DFT-r2SCAN run on Mn at the Σ13 (510)[001] symmetric tilt grain boundary in fcc Cu, one solute atom per 0.98 nm² (remark: not checked against measurements) finished: E_seg^FS (substitutional site in bulk Cu → as-cleaved surface site, negative = bound) = -0.19 eV